At the RPBE//r²SCAN+rVV10 level, the reaction O-H* + O-SiH(NMe2)2* → (O)2SiH(NMe2)* + HNMe2 (later ligand exchange; following O-H* + SiH(NMe2)3 → O-SiH(NMe2)2* + HNMe2; the grafted Si is bonded to one O of the surface) on Si(100)-2×1 slab with one OH on every dimer atom on one side of the row and one H on every dimer atom on the other (1.18 nm² cell) (remark: r2SCAN+rVV10 missed its lab check on barriers; may be largely strain) shows a reaction barrier of 0.86 eV and a reverse barrier height measured from the adsorbed product state of 0.90 eV. At the HSE level, a Si_C-C_i pair in C (carbon) [Fd-3m, No. 227] (charge +1, spin 1/2, about Cs symmetry, nucleus: C with 3 C at 1.30 to 1.44 Å, part of the defect and with the most spin) shows a principal ¹³C hyperfine coupling constant of smallest magnitude of 79.8 MHz, a middle principal component of the carbon-13 HFC tensor (ordered by magnitude) of 81.6 MHz, a ¹³C hyperfine tensor eigenvalue with the largest absolute value of 289 MHz and a core contribution to A_iso(¹³C) of -79.9 MHz. According to RPBE//rev-vdW-DF2, SiH3N(CH3)2 adsorbed on Si-terminated C54-TiSi2(111) precovered with 8.8 Br per nm² (1.36 nm² cell) (remark: the same calculation in rev-vdW-DF2 missed its lab check on clean surfaces; the surface itself rearranges; an adsorbed state may be short-lived; it may split as it lands; the layer has a lower arrangement that the search missed; may include a further rebuilding of the surface; the layer is metastable; it binds differently on the clean surface) has a shift in adsorption energy vs. the clean surface (positive if weaker) of 0.23 eV. At the HSE06 on r²SCAN+rVV10 geometries level, AbbA–CaaC–AbbA–BccB-stacked 4L GaS (sites lettered from the bottom, anions in capitals) (remark: not checked against measurements) shows a calculated bandgap energy of 2.56 eV. According to TASK on r²SCAN+rVV10 geometries, 2H-MoSe2 (space group P63/mmc) with C replacing 2.08% of the Se atoms (6.7×10²⁰ cm⁻³) (bulk layered crystal, periodic array of neutral dopants, at the undoped r2SCAN+rVV10 lattice, no spin-orbit coupling) (remark: not checked against measurements) has a dopant-induced shift of the lowest CBM sublevel of -0.527 eV, a spectral weight of the lowest level of the split conduction band edge of 9 %, a change in energy on doping of the second-lowest level arising from the conduction band edge splitting of 0.050 eV and a fraction of conduction-band-edge spectral weight in the second lowest of the split levels of 76 %. At the LAK on r²SCAN geometries level, an O atom (bonded to 3 In and 1 Zn; 3.17 Å from the defect) at an O vacancy with one H 4.4 Å away (charge -1; as H on metal; the missing O was bonded to 3 In; the metals nearest to the vacant site are In at 1.5 Å, In at 2.2 Å, Ga at 2.5 Å, In at 2.7 Å and In at 3.5 Å) in amorphous mixed oxide of indium, gallium and zinc in the atomic proportions 3:1:2 (remark: such values missed their lab check; a learned potential made the glass; it may ionize in a larger cell; metals trap two of the electrons, and in HSE06 such forms are almost never as stable as charge +1; includes a lasting rearrangement of the glass) shows a ¹⁷O quadrupole coupling C_Q (eQV_zz/h) of -1.66 MHz. According to HSE06 on r²SCAN geometries, a Ga atom (bonded to 5 O at 1.86 to 2.13 Å) in a-In-Ga-O (cation ratio In:Ga = 1:5) (defect-free, quenched sample 7) (remark: such values missed their lab check; a learned potential made the glass; the sign means little, as η is near 1) has a nuclear quadrupole coupling constant C_Q of ⁷¹Ga of -14.4 MHz. At the r²SCAN level, vacancy-mediated Y diffusion in ZrSi2 (zirconium disilicide) [Cmcm, No. 63] (on Zr's site, paired with a vacancy of Zr, axes c < a < b) (remark: not checked against measurements; activation energies built on it missed their lab check) shows a migration barrier within the (010) plane of 4.95 eV, an upper bound on the 3D migration barrier of 5.61 eV and a highest saddle-point energy for solute jumps, relative to the most stable solute–vacancy pair of 4.95 eV.